Computed values

## CsNpAgS3 [Cmcm]
r²SCAN results
DOS within ~0.4 eV of EF: 0.058 states/eV per atom
DOS spin polarization near EF: 97.98 %
largest single-site spin moment (m_max): 3.002 μB